First-principles data

Within DFT-r2SCAN, Ca₂Pt₄Al₃Sn in P4̄m2, no. 115 is found to have a number of electrons in occupied 5p states per Sn atom of 2.9 and a centre of gravity of the occupied Sn 5p states with respect to the Fermi energy of -3.72 eV.

ZnGa2Al4 in R-3m was studied in DFT-r2SCAN, where its number of electrons in occupied 3p states per Al atom equals 2.1 and its centre of gravity of the occupied Al 3p states with respect to the Fermi energy equals -4.66 eV.

Pd₅InAl₄ in P4/mmm, no. 123 was studied in DFT-r2SCAN, where its number of electrons in occupied 3p states per Al atom equals 2.2 and its centre of gravity of the occupied Al 3p states with respect to the Fermi energy equals -4.30 eV.

ScZr₂Zn₅ in I4/mmm, no. 139 was studied in DFT-r2SCAN, where its number of electrons in occupied 3d states per Sc atom equals 2.5, its centre of gravity of the occupied Sc 3d states with respect to the Fermi energy equals -1.84 eV, its number of electrons in occupied 4d states per Zr atom equals 3.6, its centre of gravity of the occupied Zr 4d states with respect to the Fermi energy equals -1.73 eV, its number of electrons in occupied 3d states per Zn atom equals 9.9 and its centre of gravity of the occupied Zn 3d states with respect to the Fermi energy equals -7.46 eV.

Mn3FeP4 in Pm was studied in DFT-r2SCAN, where its number of electrons in occupied 3d states per Mn atom equals 5.9, its centre of gravity of the occupied Mn 3d states with respect to the Fermi energy equals -2.62 eV, its number of electrons in occupied 3d states per Fe atom equals 7.0, its centre of gravity of the occupied Fe 3d states with respect to the Fermi energy equals -2.55 eV, its number of electrons in occupied 3p states per P atom equals 3.6 and its centre of gravity of the occupied P 3p states with respect to the Fermi energy equals -4.92 eV.

Within DFT-r2SCAN, Mg₅NiPd₂In₂ in P4/mbm, no. 127 is found to have a number of electrons in occupied 3d states per Ni atom of 9.2, a centre of gravity of the occupied Ni 3d states with respect to the Fermi energy of -1.59 eV, a number of electrons in occupied 4d states per Pd atom of 9.6, a centre of gravity of the occupied Pd 4d states with respect to the Fermi energy of -3.33 eV, a number of electrons in occupied 5s states per In atom of 1.5 and a centre of gravity of the occupied In 5s states with respect to the Fermi energy of -5.30 eV.

Within DFT-r2SCAN, BaLa₃In₄ in Pmma, no. 51 is found to have a number of electrons in occupied 5s states per In atom of 1.3, a centre of gravity of the occupied In 5s states with respect to the Fermi energy of -5.21 eV, a number of electrons in occupied 5p states per In atom of 2.1 and a centre of gravity of the occupied In 5p states with respect to the Fermi energy of -1.39 eV.

Within DFT-r2SCAN, K₃AgZn₂F₉ in P3̄m1, no. 164 is found to have a number of electrons in occupied 3p states per K atom of 6.0, a centre of gravity of the occupied K 3p states with respect to the Fermi energy of -11.97 eV, a number of electrons in occupied 4d states per Ag atom of 9.4, a centre of gravity of the occupied Ag 4d states with respect to the Fermi energy of -2.76 eV, a number of electrons in occupied 3d states per Zn atom of 9.9 and a centre of gravity of the occupied Zn 3d states with respect to the Fermi energy of -4.42 eV.

Mg₅InGa in P4/mmm, no. 123 was studied in DFT-r2SCAN, where its number of electrons in occupied 4p states per Ga atom equals 3.7 and its centre of gravity of the occupied Ga 4p states with respect to the Fermi energy equals -2.25 eV.

Within DFT-r2SCAN, Y₆Pd₂N in P2₁/c, no. 14 is found to have a number of electrons in occupied 4d states per Y atom of 1.9, a centre of gravity of the occupied Y 4d states with respect to the Fermi energy of -1.73 eV, a number of electrons in occupied 4d states per Pd atom of 9.2, a centre of gravity of the occupied Pd 4d states with respect to the Fermi energy of -3.54 eV, a number of electrons in occupied 2p states per N atom of 4.2 and a centre of gravity of the occupied N 2p states with respect to the Fermi energy of -3.80 eV.

CsCu2H3 in Cmcm was studied in DFT-r2SCAN, where its number of electrons in occupied 5p states per Cs atom equals 6.0, its normalized first moment of the occupied Cs 5p projected density of states about the VBM equals -9.20 eV, its number of electrons in occupied 3d states per Cu atom equals 9.8, its normalized first moment of the occupied Cu 3d projected density of states about the VBM equals -2.23 eV, its number of electrons in occupied 1s states per H atom equals 1.4 and its normalized first moment of the occupied H 1s projected density of states about the VBM equals -4.50 eV.

Within r²SCAN+U, Bi4Cu3V2O14 in P-1 is found to have a number of electrons in occupied 3d states per V atom of 3.0, a normalized first moment of the occupied V 3d projected density of states about the VBM of -3.51 eV, a number of electrons in occupied 2p states per O atom of 5.0 and a normalized first moment of the occupied O 2p projected density of states about the VBM of -2.77 eV.